We ran r²SCAN+rVV10 on SnGe9 (I-4m2) and found that its atomic volume is 23.7 Å3/atom.